{"compound": "monoclinic HfO2", "space_group": "P21/c", "method": "r2SCAN, of the electrons alone, at long wavelengths", "index of refraction (n)": 2.131, "birefringence δ": 0.083, "measured": "HfO2 (monoclinic, P21/c): refractive index = 1.88 (film, at 630 nm, sputtered 120 min, 410 nm thick, spectrophotometry)"}
{"compound": "Ac₃Ag₃Bi₄", "space_group": "I-43d", "method": "hybrid DFT (HSE06)", "calculated minimum direct energy gap [eV]": 0.92}
{"compound": "TmMg₇", "space_group": "Cmcm", "system": "(001) slab", "method": "DFT (r2SCAN)", "remark": "on (001), next to Tm", "r2SCAN activation energy for dissociation of adsorbed H₂ [eV]": 0.07, "energy of the H₂ dissociation transition state with the r2SCAN functional [eV]": -0.14}
{"compound": "CaCo₄O₈", "space_group": "C2/m", "method": "r2SCANh", "net magnetic moment μ [μB per atom]": 0.0}